According to DFT-r2SCAN, Ce5Sm2O13 (R3m) has a ρ of 7.06 g/cm³ and an energy relative to the most stable decomposition products of 38 meV/atom. At the r2SCAN+D4 level, Ac$_{2}$GeI$_{2}$ (R$\bar{3}$m) shows a net magnetization of 0.00 μ_B/atom.